{"compound": "a free-standing (111) film of 3 cation layers cut from polar orthorhombic (Pca21) ZrO2", "system": "polar axis c, with 1 × (OH⁻ added on the positive face and H⁺ added on the negative face) per 46 Å² cell", "method": "r²SCAN+rVV10", "remark": "not checked against measurements", "surface stress component parallel to the 7.17 Å lattice vector (positive = tensile) [N/m]": 4.99, "in-plane surface stress normal to the 7.17 Å lattice vector (positive = tensile) [N/m]": 2.75, "absolute off-diagonal component of the surface stress tensor, with one axis along the 7.17 Å cell edge [N/m]": 0.15}